Within r²SCAN, a (110)-oriented surface of MgScRhO₄ (Imma) (terminated by a half-occupied layer of Mg, with 2 O beneath, from the bulk band edges) is found to have an ionization energy of 4.34 eV.
Cl on the O site (ClO) in SrO₂ (C2/c) was studied in r2SCAN with HSE06 band edges, where its zero phonon line (electron capture at charge 0) equals 3.04 eV, its relaxation energy (electron capture at charge 0) equals 1.14 eV, its mean phonon energy (electron capture at charge 0) equals 52 meV, its lower bound on the Huang Rhys factor (electron capture at charge 0) equals 21.8, its classical barrier to nonradiative capture (electron capture at charge 0) equals 0.80 eV and its emission peak if radiative (electron capture at charge 0) equals 1.90 eV.
Within r2SCAN+rVV10 with HSE06 band edges, an Ag-on-Cd antisite (AgCd) in AgCdInSe₃ (Cm) (in the growth that favours it most) is found to have a formation energy with Fermi level at valence band top (charge +1) of 0.62 eV, a formation energy with Fermi level at valence band top (charge 0) of 0.50 eV and a formation energy with Fermi level at valence band top (charge -1) of 0.73 eV.
The (0001) surface of CoNiSi4 (R-3m) (ending in Si over Ni and, on the other side, ending in Si over Co) was studied in r²SCAN, where its mean surface energy equals 1.50 J/m² and its mean tensile surface stress averaged over directions equals 1.1 N/m.
A (10-11)-oriented surface of Ba₃Y₂WO₉ (P-3m1) (BaO-terminated, with Y beneath and, on the other side, Y-terminated, with 2 O beneath) was studied in r²SCAN, where its mean surface energy equals 1.14 J/m², its empty surface states below conduction bottom equals 0.42 eV and its mean tensile surface stress averaged over directions equals 0.7 N/m.
Within r²SCAN, a (21-34)-oriented surface of La₆TaO₁₂ (R-3) (terminated by 2 O, with La₆TaO₈ beneath) is found to have a surface energy of 0.84 J/m2.
Within r²SCAN, a random solid solution of Y₀.₂₅Ta₀.₇₅B₂ (P6/mmm) is found to have a formation energy of -0.70 eV/atom.
N on O's site next to Sc on Zr's site in monoclinic ZrO2 (P21/c) was studied in HSE06, where its binding energy (positive if they attract) (Fermi level at mid-gap) equals -0.31 eV and its binding energy (positive if they attract) (Fermi level at the conduction band's bottom) equals -0.31 eV.
Antimony dissolved at low concentration in layered perovskite Sr₂RuO₄ was studied in r²SCAN (remark: it replaces Ru), where its heat of solution at saturation equals 0.36 eV and its change of volume equals 5.8 Å³ per solute atom.
Within PBE0, S on O's site next to Y on Hf's site in monoclinic HfO2 (P21/c) (remark: S_O–Y_Hf(+7) may not be converged; S_O(+8) may not be converged; a level of S_O–Y_Hf may be missing) is found to have a binding energy (positive if they attract) (S_O(+8) + Y_Hf(-1) → S_O–Y_Hf(+7)) of 1.77 eV.
A (0001)-oriented surface of Cu₂O₃ (R-3c) (Cu-terminated, with 3 O beneath) was studied in r²SCAN, where its outer atoms move out from slab middle (Cu) equals -0.73 Å.
Within HSE06, Cl on O's site in ilmenite-type ZnTiO3 (R-3) (remark: further charges may be stable) is found to have an emission width at 300 K (hole capture at charge 0) of 0.67 eV.
A random solid solution of Nb₀.₀₄₈Pt₀.₉₅₂Se₂ (P-3m1) was studied in r2SCAN+rVV10, where its mean nearest neighbour distances (Pt–Se) equals 2.52 Å and its mean nearest neighbour distances (Nb–Se) equals 2.62 Å.
A (100)-oriented surface of Sb₃O₄Cl (P2/c) (terminated by a half-occupied layer of Cl, with Sb beneath) was studied in r²SCAN, where its outer atoms move out from slab middle (Cl) equals -0.06 Å.
Within r2SCAN+rVV10, C9H6CoN6O2 (C2/m) is found to have a formation energy of -0.08 eV/atom.
The Zn vacancy (VZn) in ordered Mg₀.₂Zn₀.₈S (P3m1) (site 1b at 1/3 2/3 0.7) was studied in r2SCAN with HSE06 band edges, where its transition level above valence band (-1/-2) equals 1.43 eV and its transition level below conduction band (-1/-2) equals 2.02 eV.
A (100)-oriented surface of ε-Fe₅Al₈ (terminated by a half-occupied layer of Fe, with 2 Al beneath) was studied in r²SCAN, where its outer atoms move out from slab middle (Fe) equals -0.32 Å.
S migration by the interstitial mechanism in LiTaO3 (R3c) (rhombohedral, charge -2) was studied in r²SCAN (remark: In r2SCAN a form with the displaced host atom further from the guest, or the host further rearranged, lies up to 0.3 eV below the lowest compact form; The lowest form's or the saddle's largest moves, in the smaller cell and then in HSE06, add up to over 0.8 Å, so HSE06's value is less sure), where its migration barrier (along [1 -1 -1]) equals 0.75 eV and its upper bound on the migration barrier (in all three dimensions) equals 1.05 eV.
Within r²SCAN, a (010)-oriented surface of Li₂GeO₃ (Cmc2₁) (O-terminated, with 2 Li beneath, from the bulk band edges) is found to have an electron affinity of 2.57 eV.
Within HSE06, a (101)-oriented surface of Ca₂MnO₄ (I4/mmm) (O-terminated, with Ca beneath, from the bulk band edges) is found to have an electron affinity of 3.40 eV.
Within HSE06, F on the Se site (FSe) in In₃AsSe₆ (P-1) (site 2i at 0.26 0.95 0.09) is found to have a transition level above valence band (+1/-1) of 1.11 eV and a transition level below conduction band (+1/-1) of 0.30 eV.
The C-vacancy pair (CAl–VAl) in alpha-Al₂O₃ (R-3c) was studied in HSE06 (remark: C_Al–v_Al(-5) may not be converged; the host may rearrange around C_Al–v_Al(-7); C_Al–v_Al(-7) may not be converged), where its transition level above valence band (-5/-7) equals 7.10 eV and its transition level below conduction band (-5/-7) equals 1.00 eV.
Within r2SCAN with HSE06 band edges, Cl on O's site in Ge3O4 (P42/mbc) (site 8g at 0.33 0.83 0.25, in the growth that favours it most) is found to have a formation energy with Fermi level in mid gap of 2.20 eV.
Within r²SCAN, a random solid solution of GdSc₀.₅Ga₀.₅O₃ (Pnma) is found to have a formation energy of -3.36 eV/atom.